alpha-Al2O3 in R-3c, no. 167, yttrium–vacancy complex (YAl–VO), lowest-energy configuration for each charge state by r²SCAN (remark: not checked against measurements) → defect relaxation volume for q = 0 9.5 Å³, slope of the defect formation energy versus biaxial strain in the (001) plane (tensile positive) for charge state 0 -337 meV/%, strain sensitivity of the defect formation energy under [100] uniaxial tensile stress, signed minimum over orientations (q = 0) -125 meV/%, maximum ∂E_form/∂ε over orientations, uniaxial tension along [100] with lateral relaxation, charge state 0 -113 meV/%